DFT results

Task: estimate the r²SCAN result for an O atom (bonded to 2 In, 1 Ga and 1 Zn; 2.90 Å from the defect) at interstitial H (charge -1; as a hydroxyl; nearest metals Ga at 2.2 Å, In at 2.5 Å, Zn at 2.6 Å, Ga at 2.7 Å and Ga at 2.8 Å) in amorphous InGaZnO4 (cooled at 3 K/ps) (remark: such values missed their lab check; a learned potential made the glass; it may ionize in a larger cell; metals trap two of the electrons, and in HSE06 such forms are almost never as stable as charge +1; includes a lasting rearrangement of the glass).
Answer: C_Q(¹⁷O) 2.50 MHz and ηQ 0.44